compound & space group & case & functional & remark & result \\
\hline
YInGa$_2$O$_6$ & #146 & cell parameters taken from ScInGa$_2$O$_6$ & DFT (PBEsol) & - & mean nearest-neighbour distance 2.001 Å; mean distance d$_{avg}$ of the 6 nearest atoms from the Y site 2.229 Å \\
InBiPI & - & 2D sheet & DFT (r2SCAN) & doubtful & E$_{vac}$ − E$_F$ 4.6 eV \\
FeVAlO$_4$ & #74 & - & DFT (r2SCAN) & - & magnetization M 0.3 μ_B/atom \\
HgCd7S6Te2 & P3m1 & - & SevenNet-0 (machine-learned potential) & - & cell volume per atom 29 Å³ per atom \\
ordered AlP$_{0.5}$As$_{0.5}$ & #156 & -2% biaxial strain parallel to (0001) & HSE06@PBE & - & computed E$_g$ 1.8 eV \\
Ba3ZrRu2O9 & P63/mmc & -1.2% biaxial strain in the (0001) plane & DFT (PBEsol) & - & electronic DOS in a window of about ±0.4 eV centered on the Fermi energy 0.439 states/eV per atom; energy difference ΔE with respect to the unstrained lattice 3.427 meV/atom; mean in-plane stress σ$_∥$ (positive = tensile) -3.293 GPa \\
brookite TiO$_2$ & - & ε$_{biax}$ = +3% in the (100) plane, all other strains zero & DFT (PBE) & - & energy difference ΔE with respect to the unstrained lattice 22.06 meV/atom; mean in-plane stress σ$_∥$ (positive = tensile) 9.477 GPa \\
GaTaC$_2$ & #186 & - & PET-OMAD-S (machine-learned potential) & without LO-TO splitting & ω$_{max}$(Γ) 806 cm-1 \\